Relaxed structures from a DFT study of the etch step (*O)SiF3 + FNO(g) → *ONO + SiF4(g) (FNO breaking the last Si-O back bond; once the site has reacted with 2 HF) on amorphous SiO2 with 4.1 F per nm²

They can include metastable forms, forms that only their symmetry keeps from distorting, and reference structures, such as a clean host or a free molecule. Many lattices were held, and may come from another functional. Learned potentials proposed many of the starting structures, and made any amorphous part.

A slab (5 F, 8 H, 1 N, 55 O and 28 Si atoms), relaxed in r2SCAN+rVV10 with the first 34 atoms held:
97
Lattice="12.0481 0 0 -0.1842 12.0409 0 0 0 25" pbc="T T F"
H 6.495 8.504 6
H 1.397 2.37 6.221
H 5.891 4.253 6.189
H 11.44 11.547 6.235
O 0.269 11.591 6.618
O 0.771 2.226 6.933
O 8.161 3.645 7.092
H 10.633 4.226 7.212
Si 6.606 3.958 7.436
Si 6.571 8.685 7.449
Si 0.771 0.764 7.654
O 7.192 10.182 7.744
H 2.94 4.14 7.884
Si 9.444 3.98 8.027
O 5.941 2.668 8.148
O 7.549 7.546 8.092
O 5.076 8.57 8.086
O 2.237 0.405 8.21
O 6.488 5.182 8.481
O 9.145 0.083 8.704
O 11.695 0.874 8.784
O 9.067 5.368 8.81
O 3.884 10.753 8.875
O 9.703 2.679 8.951
Si 7.654 6.183 8.968
Si 7.948 10.878 9.001
Si 3.326 0.06 9.347
Si 10.2 1.178 9.301
Si 4.285 9.267 9.312
O 8.806 9.659 9.647
O 2.968 8.441 9.835
O 6.863 11.426 10.101
O 5.329 9.28 10.562
O 2.308 11.819 10.685
Si 2.941 4.269 9.353
O 2.972 5.867 9.501
Si 5.339 2.517 9.637
O 4.484 1.146 9.657
O 4.309 3.698 10.01
O 1.703 3.581 10.179
O 7.353 6.488 10.523
O 6.615 2.681 10.616
Si 2.869 7.025 10.595
O 10.255 1.044 10.906
Si 9.282 9.539 11.196
O 1.458 6.796 11.361
O 10.84 9.889 11.368
O 4.171 7.041 11.575
Si 1.274 3.251 11.723
Si 7.155 11.543 11.712
O 11.71 3.075 11.799
O 9.007 8.065 11.779
Si 7.519 2.561 11.946
O 9.037 3.146 11.895
Si 4.998 8.411 11.927
Si 10.369 2.199 12.044
Si 7.7 7.13 11.959
O 8.422 10.607 12.048
Si 2.054 0.278 12.149
O 7.712 0.989 12.186
O 2.023 1.9 12.236
O 0.36 11.793 12.32
O 6.437 7.984 12.527
O 1.706 4.523 12.66
Si 11.66 10.407 12.655
Si 1.235 6.074 12.799
O 5.989 11.124 12.759
O 4.024 9.243 12.906
O 4.905 2.163 12.963
O 8.059 5.979 13.02
O 0.639 9.223 13.038
O 6.768 3.345 13.198
O 2.793 11.607 13.271
O 11.75 6.115 13.358
O 10.403 1.471 13.479
N 5.379 3.034 13.575
O 2.036 7.049 13.842
O 10.676 10.825 13.881
Si 3.44 10.3 13.988
Si 1.3 8.442 14.306
Si 6.085 11.244 14.398
Si 10.632 0.265 14.517
Si 8.528 5.739 14.531
F 9.058 4.268 14.695
Si 11.329 6.582 14.871
O 9.731 6.744 14.939
O 2.368 9.486 14.914
F 7.169 10.192 14.894
O 4.634 10.809 14.941
O 6.649 0.656 14.951
H 7.591 0.81 15.142
O 0.062 7.96 15.255
F 11.919 0.627 15.356
O 9.328 0.196 15.481
F 7.332 5.968 15.514
H 8.907 11.358 15.8
F 11.772 5.466 15.89

A slab (5 F, 8 H, 1 N, 55 O and 28 Si atoms), relaxed in r2SCAN+rVV10 with the first 34 atoms held:
97
Lattice="12.0481 0 0 -0.1842 12.0409 0 0 0 25" pbc="T T F"
H 6.495 8.504 6
H 1.397 2.37 6.221
H 5.891 4.253 6.189
H 11.44 11.547 6.236
O 0.269 11.59 6.618
O 0.771 2.226 6.933
O 8.161 3.645 7.092
H 10.634 4.226 7.212
Si 6.606 3.958 7.436
Si 6.571 8.685 7.449
Si 0.771 0.764 7.654
O 7.192 10.182 7.744
H 2.94 4.14 7.884
Si 9.444 3.98 8.027
O 5.941 2.668 8.148
O 7.549 7.546 8.092
O 5.076 8.57 8.086
O 2.237 0.405 8.21
O 6.488 5.182 8.481
O 9.145 0.083 8.704
O 11.695 0.874 8.784
O 9.067 5.368 8.81
O 3.884 10.753 8.875
O 9.703 2.679 8.951
Si 7.654 6.183 8.968
Si 7.948 10.878 9
Si 3.326 0.06 9.346
Si 10.2 1.178 9.301
Si 4.285 9.267 9.312
O 8.806 9.659 9.647
O 2.968 8.441 9.835
O 6.863 11.426 10.101
O 5.329 9.28 10.562
O 2.308 11.819 10.685
Si 2.951 4.268 9.352
O 2.977 5.865 9.499
Si 5.344 2.513 9.639
O 4.48 1.147 9.658
O 4.319 3.7 10.011
O 1.716 3.576 10.18
O 7.352 6.489 10.523
O 6.618 2.647 10.618
Si 2.872 7.023 10.592
O 10.26 1.044 10.905
Si 9.276 9.539 11.198
O 1.458 6.796 11.353
O 10.83 9.904 11.374
O 4.171 7.038 11.576
Si 1.287 3.249 11.724
Si 7.155 11.552 11.712
O 11.724 3.069 11.793
O 9.01 8.062 11.78
O 9.043 3.152 11.885
Si 4.999 8.408 11.926
Si 10.372 2.205 12.038
Si 7.522 2.569 11.957
Si 7.702 7.128 11.959
Si 2.059 0.279 12.149
O 8.404 10.594 12.053
O 7.732 0.99 12.192
O 2.051 1.904 12.245
O 0.363 11.802 12.328
O 6.437 7.983 12.527
O 1.712 4.525 12.659
Si 11.649 10.422 12.662
Si 1.233 6.074 12.79
O 5.975 11.15 12.754
O 4.025 9.239 12.906
O 8.056 5.974 13.019
O 0.622 9.231 13.045
O 6.744 3.326 13.183
N 5.259 2.849 13.304
O 11.746 6.113 13.344
O 2.799 11.607 13.27
O 10.412 1.49 13.479
O 2.029 7.052 13.835
O 10.665 10.845 13.886
Si 3.436 10.294 13.987
O 4.742 3.389 14.166
Si 1.288 8.441 14.303
Si 6.063 11.275 14.392
Si 10.611 0.284 14.522
Si 8.535 5.704 14.521
F 9.081 4.235 14.655
O 6.576 0.7 14.947
Si 11.329 6.566 14.862
O 9.73 6.712 14.943
O 2.361 9.482 14.911
F 7.171 10.25 14.895
O 4.628 10.802 14.943
H 7.513 0.903 15.107
O 0.055 7.947 15.252
F 11.888 0.638 15.379
O 9.29 0.229 15.461
F 7.344 5.897 15.518
H 8.838 11.392 15.757
F 11.79 5.444 15.866

A slab (5 F, 8 H, 1 N, 55 O and 28 Si atoms), relaxed in r2SCAN+rVV10 with the first 34 atoms held:
97
Lattice="12.0481 0 0 -0.1842 12.0409 0 0 0 25" pbc="T T F"
H 6.495 8.504 6
H 1.397 2.37 6.221
H 5.891 4.253 6.189
H 11.44 11.547 6.235
O 0.269 11.591 6.618
O 0.771 2.226 6.933
O 8.161 3.645 7.092
H 10.633 4.226 7.212
Si 6.606 3.958 7.436
Si 6.571 8.685 7.449
Si 0.771 0.764 7.654
O 7.192 10.182 7.744
H 2.94 4.14 7.884
Si 9.444 3.98 8.027
O 5.941 2.668 8.148
O 7.549 7.546 8.092
O 5.076 8.57 8.086
O 2.237 0.405 8.21
O 6.488 5.182 8.481
O 9.145 0.083 8.704
O 11.695 0.874 8.784
O 9.067 5.368 8.81
O 3.884 10.753 8.875
O 9.703 2.679 8.951
Si 7.654 6.183 8.968
Si 7.948 10.878 9.001
Si 3.326 0.06 9.347
Si 10.2 1.178 9.301
Si 4.285 9.267 9.312
O 8.806 9.659 9.647
O 2.968 8.441 9.835
O 6.863 11.426 10.101
O 5.329 9.28 10.562
O 2.308 11.819 10.685
Si 2.936 4.263 9.356
O 2.958 5.862 9.503
Si 5.344 2.518 9.639
O 4.483 1.146 9.661
O 4.306 3.695 10.006
O 1.697 3.579 10.19
O 7.363 6.493 10.525
O 6.633 2.666 10.598
Si 2.867 7.022 10.593
O 10.244 1.042 10.907
Si 9.297 9.55 11.191
O 1.461 6.799 11.371
O 10.864 9.876 11.353
O 4.171 7.036 11.569
Si 1.266 3.246 11.734
Si 7.169 11.547 11.712
O 11.703 3.047 11.823
O 9.004 8.085 11.788
O 9.011 3.127 11.938
Si 4.995 8.407 11.92
Si 7.468 2.571 11.983
Si 7.701 7.143 11.957
O 8.468 10.647 12.035
Si 10.344 2.187 12.056
Si 2.071 0.283 12.152
O 7.67 0.99 12.215
O 2.042 1.906 12.248
O 0.378 11.79 12.325
O 6.43 7.98 12.525
Si 11.688 10.392 12.638
O 1.683 4.522 12.672
Si 1.24 6.078 12.809
O 6.028 11.053 12.758
O 4.013 9.238 12.893
O 8.069 6.004 13.032
O 0.676 9.214 13.015
O 6.54 3.3 13.1
O 2.827 11.624 13.271
O 11.758 6.141 13.382
O 10.381 1.436 13.488
O 2.051 7.047 13.854
O 10.71 10.798 13.876
Si 3.463 10.307 13.98
Si 1.331 8.453 14.298
Si 6.165 11.052 14.396
Si 10.738 0.249 14.504
Si 8.594 5.785 14.522
F 9.191 4.332 14.646
N 6.759 2.981 14.663
F 7.137 9.868 14.803
Si 11.348 6.634 14.887
O 9.75 6.83 14.945
O 2.386 9.505 14.912
O 4.674 10.766 14.936
O 6.874 0.372 15.051
H 7.832 0.471 15.213
F 0.056 0.606 15.216
O 5.841 3.319 15.238
O 0.094 8.003 15.263
F 7.407 5.897 15.541
O 9.537 0.204 15.605
F 11.761 5.525 15.927
H 9.332 11.469 16.176
